Computed values

Formula & Case & Theory & Remark & Result \\
\hline
In$_2$O$_3$ (amorphous) & O atom (bonded to 4 In; 3.30 Å from the defect) at an O vacancy with one H 3.8 Å away (charge -1; as H on metal; the missing O was bonded to 3 In; the metals nearest to the vacant site are In at 1.8 Å, In at 1.9 Å, In at 2.2 Å, In at 3.5 Å and In at 3.5 Å) & HSE06 on r2SCAN geometries & such values missed their lab check; a learned potential made the glass; it may ionize in a larger cell; metals trap two of the electrons, and in HSE06 such forms are almost never as stable as charge +1 & oxygen-17 quadrupolar coupling C_Q 2.69 MHz \\
gallium zinc oxide (amorphous, 1 Ga per 2 Zn) & O atom (bonded to 1 Ga and 3 Zn; 3.63 Å from the defect) at an O vacancy (charge +2; the missing O was bonded to 1 Ga and 3 Zn; nearest metals Ga at 2.1 Å, Zn at 2.4 Å, Zn at 2.4 Å, Zn at 2.6 Å and Zn at 3.3 Å) & HSE06 on r2SCAN geometries & such values missed their lab check; a learned potential made the glass; includes a lasting rearrangement of the glass & oxygen-17 quadrupolar coupling C_Q -2.94 MHz \\
amorphous In-Ga-Zn oxide (In:Ga:Zn = 1:3:6) & O atom (neighbours Zn at 1.93 Å (which has 4 O), Zn at 1.95 Å (4 O), Zn at 1.98 Å (3 O), Zn at 2.17 Å (5 O); 3.12 Å from the defect) at interstitial H (charge -1; as H on metal; nearest metals Zn at 1.6 Å, In at 2.2 Å, Zn at 2.6 Å, Ga at 2.7 Å and Ga at 3.1 Å) & HSE06 on r2SCAN geometries & such values missed their lab check; a learned potential made the glass; usually not the lowest form at this charge; includes a lasting rearrangement of the glass & oxygen-17 quadrupolar coupling C_Q 2.10 MHz; electric field gradient asymmetry parameter 0.67 \\
amorphous In-Zn oxide (In:Zn = 1:5) & O atom (bonded to 4 Zn at 1.94 to 2.03 Å) (the lower in coupling of 2 such), defect-free, quenched sample 5 & LAK on r2SCAN geometries & such values missed their lab check; a learned potential made the glass & oxygen-17 quadrupolar coupling C_Q -1.68 MHz \\
amorphous indium gallium zinc oxide with an atomic ratio of In:Ga:Zn = 1:1:4 & O atom (bonded to 1 Ga and 2 Zn; 2.91 Å from the defect) at an O vacancy with one H 2.9 Å away (charge -1; as H on metal; the missing O was bonded to 4 Zn; the metals nearest to the vacant site are Zn at 1.1 Å, Zn at 1.6 Å, Zn at 2.2 Å, Zn at 3.2 Å and Zn at 3.3 Å) & r²SCAN & such values missed their lab check; a learned potential made the glass; metals trap two of the electrons, and in HSE06 such forms are almost never as stable as charge +1; includes a lasting rearrangement of the glass & oxygen-17 quadrupolar coupling C_Q -4.77 MHz; electric field gradient asymmetry parameter 0.34 \\
gallium zinc oxide (amorphous, 2 Ga per 1 Zn) & O atom (bonded to 3 Ga; 3.75 Å from the defect) at interstitial H (charge +1; as a hydroxyl; nearest metals Zn at 2.3 Å, Ga at 2.4 Å, Zn at 2.8 Å, Ga at 3.0 Å and Ga at 3.1 Å) & r²SCAN & such values missed their lab check; a learned potential made the glass & oxygen-17 quadrupolar coupling C_Q 5.66 MHz; electric field gradient asymmetry parameter 0.28 \\
indium gallium oxide (amorphous, 2 In per 1 Ga) & O atom (bonded to 3 In; 3.31 Å from the defect) at an O vacancy holding one H (charge -1; as H on metal; the missing O was bonded to 2 In and 1 Ga; nearest metals In at 1.6 Å, Ga at 1.8 Å, In at 2.2 Å, In at 3.5 Å and In at 3.5 Å) & HSE06 on r2SCAN geometries & such values missed their lab check; a learned potential made the glass; it may ionize in a larger cell; metals trap two of the electrons, and in HSE06 such forms are almost never as stable as charge +1 & oxygen-17 quadrupolar coupling C_Q 3.34 MHz \\
amorphous indium gallium zinc oxide with an atomic ratio of In:Ga:Zn = 1:1:2 & O atom (bonded to 2 In and 2 Zn; 2.83 Å from the defect) at an O vacancy holding one H (charge -1; as H on metal; the missing O was bonded to 1 Ga and 2 Zn; nearest metals Zn at 1.6 Å, Ga at 1.7 Å, Zn at 2.1 Å, Zn at 3.2 Å and Ga at 3.3 Å) & LAK on r2SCAN geometries & such values missed their lab check; a learned potential made the glass; it may ionize in a larger cell; metals trap two of the electrons, and in HSE06 such forms are almost never as stable as charge +1 & oxygen-17 quadrupolar coupling C_Q -3.12 MHz \\
indium gallium oxide (amorphous, 1 In per 5 Ga) & O atom (bonded to 1 In and 2 Ga at 1.84 to 2.21 Å), defect-free, melt-quenched sample 6 & r2SCAN with semicore states & such values missed their lab check; a learned potential made the glass & oxygen-17 quadrupolar coupling C_Q 6.34 MHz \\
gallium zinc oxide (amorphous, 5 Ga per 1 Zn) & O atom (bonded to 2 Ga and 1 Zn; 2.87 Å from the defect) at an O vacancy (charge 0; the missing O was bonded to 2 Ga and 1 Zn; nearest metals Ga at 1.3 Å, Zn at 1.8 Å, Ga at 2.4 Å, Ga at 2.9 Å and Zn at 3.5 Å) & LAK on r2SCAN geometries & such values missed their lab check; a learned potential made the glass & oxygen-17 quadrupolar coupling C_Q 5.54 MHz \\
amorphous Ga-Zn oxide (Ga:Zn = 1:1) & O atom (bonded to 2 Ga and 1 Zn at 1.86 to 2.02 Å), defect-free, quenched sample 8 & r2SCAN with semicore states & such values missed their lab check; a learned potential made the glass & oxygen-17 quadrupolar coupling C_Q 4.62 MHz \\
amorphous In-Zn oxide (In:Zn = 5:1) & O atom (bonded to 3 In; 2.52 Å from the defect) at interstitial H (charge -1; as H on metal; nearest metals In at 1.7 Å, In at 1.8 Å, In at 2.7 Å, Zn at 3.4 Å and Zn at 3.6 Å) & LAK on r2SCAN geometries & such values missed their lab check; a learned potential made the glass; usually not the lowest form at this charge & oxygen-17 quadrupolar coupling C_Q 4.13 MHz \\
amorphous indium gallium zinc oxide with an atomic ratio of In:Ga:Zn = 4:2:3 & O atom (neighbours In at 2.04 Å (which has 5 O), In at 2.07 Å (5 O), In at 2.13 Å (5 O); 3.8 Å from the defect) at an O vacancy with one H 2.2 Å away (charge -1; as H on metal; the missing O was bonded to 1 In, 1 Ga and 2 Zn; the metals nearest to the vacant site are Zn at 1.4 Å, Ga at 1.5 Å, Zn at 2.0 Å, In at 2.4 Å and Zn at 3.4 Å) & LAK on r2SCAN geometries & such values missed their lab check; a learned potential made the glass; it may ionize in a larger cell; metals trap two of the electrons, and in HSE06 such forms are almost never as stable as charge +1 & oxygen-17 quadrupolar coupling C_Q 3.46 MHz; electric field gradient asymmetry parameter 0.76 \\
amorphous InGaZnO4 of low density (5.24 g/cm³) & O atom (bonded to 2 In and 1 Ga; 1.76 Å from the defect) at interstitial H (charge +1; as a hydroxyl; nearest metals Zn at 2.4 Å, Zn at 2.4 Å, Zn at 2.7 Å, In at 2.8 Å and Ga at 2.9 Å) & r²SCAN & such values missed their lab check; a learned potential made the glass; includes a lasting rearrangement of the glass & oxygen-17 quadrupolar coupling C_Q -3.34 MHz; electric field gradient asymmetry parameter 0.75 \\
Ga$_2$O$_3$ (amorphous) & O atom (bonded to 3 Ga; 3.16 Å from the defect) at an O vacancy holding one H (charge +1; as H on metal; the missing O was bonded to 3 Ga; nearest metals Ga at 1.9 Å, Ga at 2.2 Å, Ga at 2.2 Å, Ga at 3.2 Å and Ga at 3.4 Å) & r²SCAN & such values missed their lab check; a learned potential made the glass & oxygen-17 quadrupolar coupling C_Q 5.77 MHz; electric field gradient asymmetry parameter 0.30 \\
indium zinc oxide (amorphous, 1 In per 2 Zn) & O atom (bonded to 1 In and 3 Zn; 3.56 Å from the defect) at an O vacancy holding one H (charge +1; as H on metal; the missing O was bonded to 4 Zn; nearest metals Zn at 1.9 Å, Zn at 1.9 Å, Zn at 2.0 Å, Zn at 2.5 Å and Zn at 3.5 Å) & HSE06 on r2SCAN geometries & such values missed their lab check; a learned potential made the glass & oxygen-17 quadrupolar coupling C_Q -1.56 MHz \\
amorphous indium gallium zinc oxide with an atomic ratio of In:Ga:Zn = 1:4:1 & O atom (bonded to 3 Ga; 2.85 Å from the defect) at interstitial H (charge -1; as H on metal; nearest metals Ga at 1.5 Å, Ga at 2.6 Å, Ga at 2.6 Å, In at 2.9 Å and Zn at 3.2 Å) & r²SCAN & such values missed their lab check; a learned potential made the glass; usually not the lowest form at this charge; includes a lasting rearrangement of the glass; the sign means little, as η is near 1 & oxygen-17 quadrupolar coupling C_Q 4.85 MHz; electric field gradient asymmetry parameter 0.91 \\
amorphous Ga-Zn oxide (Ga:Zn = 1:5) & O atom (bonded to 4 Zn at 1.93 to 1.98 Å), defect-free, quenched sample 4 & LAK on r2SCAN geometries & such values missed their lab check; a learned potential made the glass & oxygen-17 quadrupolar coupling C_Q 1.57 MHz \\
indium zinc oxide (amorphous, 1 In per 1 Zn) & O atom (bonded to 2 In and 2 Zn at 2.02 to 2.17 Å), defect-free, melt-quenched sample 5 & r2SCAN with semicore states & such values missed their lab check; a learned potential made the glass & oxygen-17 quadrupolar coupling C_Q 2.09 MHz \\
indium zinc oxide (amorphous, 1 In per 3 Zn) & O atom (bonded to 4 Zn; 3.98 Å from the defect) at an O vacancy holding one H (charge +1; as H on metal; the missing O was bonded to 3 In and 1 Zn; nearest metals In at 2.0 Å, In at 2.3 Å, Zn at 2.6 Å, In at 2.7 Å and In at 3.6 Å) & LAK on r2SCAN geometries & such values missed their lab check; a learned potential made the glass & oxygen-17 quadrupolar coupling C_Q 2.12 MHz \\
amorphous indium gallium zinc oxide with an atomic ratio of In:Ga:Zn = 4:1:1 & O atom (bonded to 4 In; to 3 In without the defect; 3.45 Å from the defect) at an O vacancy holding one H (charge -1; as H on metal; the missing O was bonded to 3 In; nearest metals In at 1.4 Å, In at 2.2 Å, In at 2.6 Å, In at 3.6 Å and Ga at 3.8 Å) & LAK on r2SCAN geometries & such values missed their lab check; a learned potential made the glass; metals trap two of the electrons, and in HSE06 such forms are almost never as stable as charge +1; includes a lasting rearrangement of the glass & oxygen-17 quadrupolar coupling C_Q 2.85 MHz \\
amorphous indium gallium zinc oxide with an atomic ratio of In:Ga:Zn = 1:3:2 & O atom (bonded to 2 In and 1 Ga; 3.05 Å from the defect) at an O vacancy (charge 0; the missing O was bonded to 2 In, 1 Ga and 1 Zn; nearest metals In at 1.8 Å, Zn at 1.9 Å, In at 2.3 Å, Zn at 3.2 Å and Ga at 3.2 Å) & HSE06 on r2SCAN geometries & such values missed their lab check; a learned potential made the glass; includes a lasting rearrangement of the glass & oxygen-17 quadrupolar coupling C_Q 5.79 MHz \\
indium gallium oxide (amorphous, 1 In per 2 Ga) & O atom (bonded to 2 In and 2 Ga; 3.08 Å from the defect) at interstitial H (charge -1; as a hydroxyl; nearest metals Ga at 2.5 Å, Ga at 2.6 Å, In at 2.8 Å, In at 3.0 Å and In at 3.1 Å) & HSE06 on r2SCAN geometries & such values missed their lab check; a learned potential made the glass; metals trap two of the electrons, and in HSE06 such forms are almost never as stable as charge +1; includes a lasting rearrangement of the glass & oxygen-17 quadrupolar coupling C_Q 1.85 MHz \\
amorphous indium gallium zinc oxide with an atomic ratio of In:Ga:Zn = 2:1:2 & O atom (bonded to 1 In, 1 Ga and 2 Zn at 1.86 to 2.25 Å), defect-free, melt-quenched sample 7 & LAK on r2SCAN geometries & such values missed their lab check; a learned potential made the glass & oxygen-17 quadrupolar coupling C_Q 1.58 MHz \\